Computed values

We ran r²SCAN on Rb2MnI5Br (I4mm, #107) and found that its formation energy from the elements is -1.24 eV/atom.